First-principles data

Sr3Cu2AgZn3 (P-62c); PET-OMat-S (machine-learned potential); volume 24 Å3/atom
Mg$_3$PdAu$_5$Zn$_3$ (Imm2); PBEsol; volume 16 Å3/atom
K$_2$LaReN$_4$ (I$\bar{4}$); PBEsol; volume 20 Å3/atom
Co$_2$Ni$_2$PdPt$_5$Cu$_6$ (P1); EAM (force field); volume 13 Å3/atom